Crystal  Case  Method  Bond length from Ag to the ligand's amine N [Å]  Bond length from Ag to hydroxide [Å]
aqueous [Ag(C2H7NO)(OH)]  linear, singlet, ligand bound by 1 amine N, protonated at alcohol O; ligand, in any protonation state: ethanolamine  B3LYP-D4/C-PCM with no outer waters  2.143  2.076